First-principles data

r2SCAN meta-GGA gives Li2IrIn (F-43m) an energy of formation of -0.32 eV/atom.

HSE06 hybrid DFT gives trigonal SrGe2Te3 (P-3m1, trigonal) a volume of 30.2 Å³/atom.

r2SCAN meta-GGA gives hexagonal Rh3In (P63/mmc, hexagonal) a resistivity from phonons at 300 K (in the basal plane) of 18.16 μΩ cm, a resistivity from phonons at 300 K (along c) of 18.57 μΩ cm, an electron-phonon coupling constant λ of 0.266 and an electrons' mean free path at 300 K of 8.077 nm.

PBEsol+SOC predicts that CaFe2Si2 (Fmmm) has a density of states within about 0.4 eV of the Fermi level of 0.848 states/eV per atom, a largest spin moment on one atom of 1.472 μB and a largest orbital moment on one atom, in size of 0.044 μB.

SevenNet-0 (machine-learned potential) gives rhombohedral MgGa2 (R-3m, rhombohedral) a lowest optical phonon at the zone centre (negative if imaginary) of 114.6 cm⁻¹.

HSE06 hybrid DFT predicts that Ag2In2Zr2Te5Se (Pm) (remark: doubtful: it includes the strain energy of another functional's geometry) has an energy of mixing from AgInZrTe3 and AgInZrSe3 in the P21/m structure of 5.685 meV/atom.

DFT (PBEsol) predicts that Ba2Ca2Zn2BiAs3 (Cm) has a volume of 27.5 Å³/atom.

WC predicts that rhombohedral Ca2NBr (R-3m, rhombohedral) has a calculated band gap of 2.35 eV.